Calculated properties

r²SCAN+rVV10 run on unsupported 6-cation-layer (111) slab cleaved from ferroelectric o-Hf₀.₅Zr₀.₅O₂ (Pca21), polar axis c, Hf and Zr in alternate planes, with 1 × (OH⁻ added on the positive face and H⁺ added on the negative face), doped with 2 N for O and 1 O vacancy per 45 Å² cell, dopants in the outermost cation layer at the polarization's positive face (remark: this method missed its lab check; includes a lasting rearrangement of the host) finished: dopant segregation energy with respect to the film centre (negative if favourable) = -1.029 eV per N